Q: What does DFT-PBEsol give for monoclinic niobium ditelluride in C2/m, monoclinic ((100) biaxial strain, ε = -1%)?
A: The electronic density of states near the Fermi level (within about 0.2 eV) is 0.416 states/eV per atom, the strain-induced change in total energy is 1.590 meV atom⁻¹ and the average in-plane stress (σ_xx + σ_yy)/2 (tensile > 0) is -0.834 GPa.

Q: What does HSE06+D3(BJ) give for C6N4 in P21/c?
A: The mean atomic volume is 15.6 A^3/atom.

Q: What does PET-OMAD-S (machine-learned potential) give for Al4Cu2Nb3 in C2/m, monoclinic?
A: The Voigt–Reuss–Hill shear modulus is 71.91 GPa, the polycrystalline Young's modulus (Hill) is 184.2 GPa, the ν_H is 0.281, the speed of sound (longitudinal, polycrystalline) is 6.147 km/s, the aggregate shear-wave velocity V_S is 3.394 km/s and the θ_D from the mean sound velocity is 454.7 K.

Task: estimate the AM05 result for IrRhSi2 in P21/m (+0.5% biaxial strain in the (010) plane) (remark: doubtful: the average over energy may be far from the value at the Fermi level itself, and can even change the other way).
Answer: electronic density of states near the Fermi level (within about 0.2 eV) 0.333 states/eV per atom

Q: What does PBEsol+DMFT give for FePt2Zn in P4/mmm, tetragonal ((001) biaxial strain, ε = +2.4%)?
A: The highest long-lived on-site d-electron moment in the paramagnetic (PM) phase is 2.783 Bohr magnetons and the highest instantaneous on-site magnetic moment of the d electrons is 2.942 Bohr magnetons.

Q: What does DFT-PBEsol give for BaPt2Si in P6_3/mmc, hexagonal?
A: The formation energy per atom is -0.79 eV/atom.

Task: estimate the r2SCAN+D3(BJ) result for HfS4Se2Sn2 in P-3m1, trigonal.
Answer: absorption edge at α = 10 μm⁻¹ 2.380 eV, reflectance at 589 nm 29.88 %, index of refraction at 589 nm 3.398, extinction coefficient at 589 nm 0.201, index of refraction at 193 nm 2.519 and extinction coefficient at 193 nm 2.402

Q: What does MS1 give for Ba2H3In3Sn3Sr in R3, rhombohedral?
A: The mean atomic volume is 26.2 A^3/atom.

Q: What does HSE06+D3 give for C6H6INO in P21 (at 1.5 GPa)?
A: The density is 2.463 g/cm³, the mean NN distance is 1.190 Å, the minimum distance from C to its nearest neighbors is 1.080 Å, the d_max from C to its first coordination shell is 1.499 Å and the volume change is -9.847 %.

Q: What does mBEEF give for Al3Si2Y2 in C2/m, monoclinic ((100) biaxial strain, ε = -2.4%)?
A: The electronic density of states near the Fermi level (within about 0.2 eV) is 0.270 states/eV per atom.

Q: What does DFT-r2SCAN give for pyrite palladium diselenide (pressure: 4 GPa)?
A: The reflectance at 589 nm is 39.71 %, the index of refraction at 589 nm is 2.427, the extinction coefficient at 589 nm is 2.088, the index of refraction at 193 nm is 1.736 and the extinction coefficient at 193 nm is 1.283.

Task: estimate the DFT-r2SCAN result for F6RbRe in R-3m, rhombohedral.
Answer: magnetization M 0.25 μB per atom

Q: What does PET-OMAD-S (machine-learned potential) give for Ca3Hg2AsP3 in Cm?
A: The formation energy per atom is -0.74 eV/atom.

Q: What does optB86b-vdW give for C14H8Se2 in P2_1/c, monoclinic ((100) biaxial strain, ε = -1%)?
A: The calculated bandgap energy is 2.31 eV.

Q: What does DFT-HSE06 give for Ag4CoNi2Pt in I4mm, tetragonal (remark: doubtful)?
A: The bulk modulus B_0 is 115 GPa.

Q: What does DFT-r2SCAN give for La3LuBiSb3 in Amm2 (+0.75% biaxial strain in the (001) plane)?
A: The calculated bandgap energy is 0.00 eV.

Q: What does PET-OMat-S (machine-learned potential) give for Ni2SbSn in P-6m2, hexagonal?
A: The bulk modulus B_0 is 113 GPa.

Task: estimate the B3PW91 result for CdPb3Se2Te2 in R-3m, rhombohedral ((11-20) biaxial strain, ε = +1.5%).
Answer: calculated bandgap energy 1.36 eV

Q: What does TPSS give for Pd2PtV3 in P4/mmm, tetragonal (+2.4% uniaxial strain parallel to [110])?
A: The electronic density of states near the Fermi level (within about 0.2 eV) is 0.891 states/eV per atom.

Q: What does DFT (LDA) give for CoPd2Si4W2 in P3m1, trigonal?
A: The electronic density of states near the Fermi level (within about 0.2 eV) is 0.592 states/eV per atom.

Task: estimate the rev-vdW-DF2 result for NbPt4S6Se4 in P3m1 (+0.8% uniaxial strain along [11-20]).
Answer: mean atomic volume 19.7 A^3/atom

Task: estimate the DFT-HSE06 result for AgIrNi6 in P4/mmm, tetragonal.
Answer: calculated bandgap energy 0.00 eV

Q: What does DFT-r2SCAN give for AgAu3In4O8 in Imm2, orthorhombic?
A: The formation energy per atom is -1.22 eV/atom.

Task: estimate the MEAM (force field) result for Al2Fe3 in Fdd2, orthorhombic ((010) biaxial strain, ε = -1.6%).
Answer: strain-induced change in total energy 4.933 meV atom⁻¹ and average in-plane stress (σ_xx + σ_yy)/2 (tensile > 0) -3.975 GPa

Task: estimate the DFT-HSE06 result for FNbO7SbTa in Amm2, orthorhombic.
Answer: calculated min. direct gap 3.720 eV

Q: What does DD-RSH-CAM give for BaNaNbO6Pb in F-43m, cubic?
A: The calculated bandgap energy is 4.08 eV.

Task: estimate the DFT (LDA) result for ordered In0.5Al0.5Se in I-42d, tetragonal.
Answer: calculated bandgap energy 0.93 eV

Q: What does r2SCAN+D3(BJ) give for ordered Zr0.5Ti0.5Te2 in P2/m, monoclinic (+1% uniaxial strain parallel to [001])?
A: The electronic density of states near the Fermi level (within about 0.2 eV) is 0.304 states/eV per atom, the strain-induced change in total energy is 0.665 meV atom⁻¹ and the σ_uniaxial (tensile > 0) is 0.776 GPa.

Task: estimate the optB88-vdW result for C22H10Cl4N2 in P-1, triclinic (pressure: 6 GPa) (remark: doubtful).
Answer: harmonic average of the effective mass of holes over crystal directions 1.433 m₀

Q: What does DFT-HSE06 give for Al2O6PbZr in R3, rhombohedral (R3 ordering, 100% unlike pairs)?
A: The calculated bandgap energy is 4.33 eV.

Q: What does DFT-PBEsol give for CoGe2Y in Cmcm, orthorhombic?
A: The θ_D from the mean sound velocity is 315.5 K.

Task: estimate the PBEsol+DMFT result for Ta5NbC3 in P31m.
Answer: highest long-lived on-site d-electron moment in the paramagnetic (PM) phase 0.023 Bohr magnetons, highest instantaneous on-site magnetic moment of the d electrons 1.679 Bohr magnetons and mass enhancement m*/m 1.016